crystal & symmetry & case & theory & remark & Ga 2p core-level shift relative to the perfect crystal [eV] \\
\hline
InGaZnO$_4$ (IGZO) & No. 10 & aluminum substitutional on zinc paired with a nitrogen substitutional on oxygen, Ga and Zn ordered in rows, charge 0, on the O site with 2 Ga at 1.89 to 1.90 Å and 2 Zn at 1.99 to 2.34 Å, atom: Ga with 1 N at 1.89 Å and 3 O at 1.89 to 1.90 Å, 1.9 Å from the defect & PBEsol ΔSCF on r2SCAN geometries & such values missed their lab check, which had only other elements & -0.26 \\